DFT results

- Np1 O5 Se1, sheet: LDA+U electron affinity 4.8 eV
- orthorhombic Ge1 Mg1 Sr1 [Pnma], (0 0 1)-oriented surface, 4.2 Å film: HSE electron affinity 1.9 eV
- rhombohedral C1 Ge1 Pb2 [R3m], (11-20)-oriented surface, 4.0 Å film: GGA-PBEsol electron affinity 4.0 eV
- Cd1 Hg1 S2, (100) film, about 10 Å thick ({110} on the underlying cubic axes), with Te for the outermost S: GGA-PBEsol electron affinity 4.3 eV
- monoclinic Ba3 Ir1 O6 [C2/m], (0 1 0)-oriented surface, 12.0 Å film: HSE (remark: not the ground state) electron affinity 3.1 eV
- InAl2NP2 [I-4m2], (100) surface, 5.6 Å film: r2SCAN+SOC electron affinity 4.4 eV
- monoclinic In1 Se2 [C2/m], sheet, 1 layer: HLE16 electron affinity 6.1 eV
- Br6 Cd1 V2, sheet: r²SCAN electron affinity 3.2 eV
- rhombohedral Cd2 Pb2 Se5 Sn1 [R-3m], (0 1 0)-oriented surface, 8.4 Å film: LAK electron affinity 3.5 eV
- Te2 W1, sheet: HSE electron affinity 3.6 eV
- orthorhombic As4 La5 P1 [Immm], (1 0 0)-oriented surface, 4.3 Å film: LDA electron affinity 2.8 eV
- monoclinic Ba2 N3 Nb1 [C2/c], (0 0 1)-oriented surface, 6.6 Å film: r2SCAN+D3(BJ) electron affinity 1.3 eV
- monoclinic Cs2 Sb1 Tl1 [P21/m], (0 1 0)-oriented surface, 7.1 Å film: HSE electron affinity 1.7 eV
- cubic F6 Fr2 Lu1 Rb1 [Fm-3m], (1 1 0)-oriented surface, 10.2 Å film: r²SCAN electron affinity 1.4 eV
- orthorhombic Pt1 S1 Sn1 [Pca21], (1 0 0)-oriented surface, 9.2 Å film: MS0 electron affinity 4.5 eV
- Cs2InBiI6 [R-3], (10-10) surface, 10.2 Å film: PBEsol+D3 electron affinity 4.0 eV
- monoclinic Al4 As2 In1 Sb3 [Cm], (0 1 0)-oriented surface, 4.3 Å film: HSE12 electron affinity 3.4 eV
- monoclinic O5 Sc2 Sr2 [C2/m], (0 1 0)-oriented surface, 8.2 Å film: GGA-PBEsol electron affinity 1.3 eV
- orthorhombic Al3 Ga2 P3 Sb2 [Imm2], (1 0 0)-oriented surface, 8.1 Å film: WC electron affinity 4.0 eV
- Cs5CuSb2 [R-3m], (11-20) surface, 15.9 Å film: HSE electron affinity 1.7 eV
- monoclinic Ba1 Cd2 Cs2 O4 [C2/m], (0 1 0)-oriented surface, 7.9 Å film: HSE electron affinity 1.4 eV
- monoclinic Pt1 S1 Se1 [Cm], sheet, 1 layer: rVV10 (remark: doubtful) electron affinity 4.5 eV
- monoclinic Al1 As4 B1 Ga2 [Cm], (0 1 0)-oriented surface, 9.6 Å film: optPBE-vdW electron affinity 4.5 eV
- monoclinic Ag1 Se3 Sr1 Y1 [P21/m], (0 0 1)-oriented surface, 8.9 Å film: TASK electron affinity 2.6 eV
- Mg2Pb2Se3Te [P1], (010) surface, 10.4 Å film: HSE (remark: doubtful: the cell's symmetry or starting geometry may have kept it from a lower structure) electron affinity 3.5 eV
- Hf3 Se10 Zr2, sheet: HSE electron affinity 4.9 eV
- monoclinic Pt1 Se4 Sn1 [C2/m], sheet, 1 layer: optB88-vdW electron affinity 4.8 eV
- AgInSeTe [Cc], (010) surface, 13.3 Å film: WC electron affinity 4.3 eV
- In3SeF7, Br substituting for F (site 1 of 3) in a sheet, 1 in 21: r²SCAN (remark: doubtful) electron affinity 4.1 eV
- orthorhombic Ga1 In1 N2 [Pmc21], (0 1 0)-oriented surface, 11.6 Å film: LDA electron affinity 4.5 eV
- tetragonal Br6 Cs2 Hg1 Pt1 [I4/mmm], (1 0 0)-oriented surface, 7.8 Å film: HSE electron affinity 3.8 eV
- In2Ga6Se7S [Cm], sheet, 1 layer: PBEsol+D3(BJ) (remark: doubtful) electron affinity 3.8 eV